hybrid DFT (HSE06) gives a 2D sheet of Ge2S5SbSc (+1% equibiaxial in-plane strain) (remark: doubtful) an electron affinity of 5.52 eV.

DFT (PBE) predicts that a sheet of BiInSb4Te9 (-1.6% biaxial strain in its plane) (remark: doubtful) has an electron affinity of 4.26 eV.

hybrid DFT (HSE06) predicts that a sheet of BiSb3Te6 has an electron affinity of 4.14 eV.

AM05 gives a 2D sheet of ordered GaSe0.5S0.5 (remark: doubtful) an electron affinity of 3.42 eV.

DFT (PBEsol) gives a 2D sheet of Bi2SeTe2 an electron affinity of 4.59 eV.

DFT (PBEsol) gives a sheet of In4Se3S (remark: doubtful) an electron affinity of 4.40 eV.

hybrid DFT (HSE06) gives a 2D sheet of BiGeSbSe4 (-1.2% equibiaxial in-plane strain) (remark: doubtful) an electron affinity of 5.25 eV.

HSE06@PBE gives a 2D sheet of ordered SnS1.5Se0.5 (remark: doubtful) an electron affinity of 4.94 eV.